Computed values

compound  space group  case  method  result
ordered CdSn0.5Ge0.5O3  R3, no. 146  point defect V(Ge)×, 40-atom cell, from the pure elements  DFT (PBE)  formation energy 10.3 eV
AlNbO4 (aluminum niobate)  Pbcn, no. 60  (010) slab, 11.3 Å film  revPBE  ionization potential 6.5 eV